DFT results

formula  symmetry  case  experiment  theory  remark  result
LiScSTe  P3m1  -  -  HSE  -  heat of formation -1.63 eV atom⁻¹
GeSi3C3Sn  Amm2  -  -  GGA-PBEsol  without LO-TO splitting  ω_max(Γ) 755 cm⁻¹
Ba2AsI  R3m  -  -  GGA-PBEsol  -  frequency of the lowest Γ-point optical mode (negative values denote imaginary frequencies) 51.78 cm⁻¹
CdY₄Zn₂Al  R3̄m  -  -  SG4  -  computed Eg 0.00 eV
monoclinic Ag₂CO₃  -  under 2.5 GPa  Ag2CO3 (monoclinic, P21/m) at ambient pressure: band gap = 2.5 eV  HSE  -  computed Eg 2.01 eV
Fe₅Ge  P3̄m1  -  -  GGA-PBEsol  -  bulk modulus K 208 GPa
Cu2InGaSe4  I-4  -  -  PET-OMat-S+D3(BJ) (machine-learned potential)  without LO-TO splitting  ω_max(Γ) 233 cm⁻¹
YTi₂Mn₃  P4/mmm  -  -  r²SCAN  doubtful  computed Eg 0.00 eV
Zr₆Ge₂Al  P6̄2m  -  -  GGA-PBEsol  -  frequency of the lowest Γ-point optical mode (negative values denote imaginary frequencies) 93.50 cm⁻¹; ρph(300 K) in the ab plane 159.6 micro-ohm cm; phonon-limited electrical resistivity ρc at 300 K 55.01 micro-ohm cm; electron-phonon coupling strength λ 0.811; electronic mean free path at T = 300 K 1.915 nm
InScO₃  R32  using the InGaO₃ cell parameters  -  vdW-DF  -  computed Eg 3.55 eV
TiNbVW  F4̄3m  biaxial ε∥ = +0.75%, (001) plane  -  PET-OMAD-S (machine-learned potential)  -  energy relative to the unstrained structure 0.906 meV per atom; average in-plane stress (σxx + σyy)/2 (tensile > 0) 1.256 GPa
BaPdAsO6  P312  -  -  HSE  -  heat of formation -1.21 eV atom⁻¹
SrLaAg₂Ga₂  P3̄m1  -  -  GGA-PBEsol  doubtful: it relaxed to a cell whose proportions differ from the given one's by over 8%; without LO-TO splitting  ω_max(Γ) 161 cm⁻¹
Pb₄HgSe₃Te₂  R3m  -  -  GFN1-xTB (tight binding)  -  bulk modulus K 89 GPa
Ta₃Ir₄Cu  Pmmm  -  -  r²SCAN  without LO-TO splitting  ω_max(Γ) 195 cm⁻¹
MgCd₂Zn₃Se₆  Cm  -  -  HSE  -  crystallographic density Dx 4.974 g/cc; nearest-neighbor distance averaged over all atoms 2.508 Å; a-axis length 13.88 Å; unit cell dimension b 4.160 Å; c 11.77 Å; angle β between the conventional lattice vectors a and c 115.5 °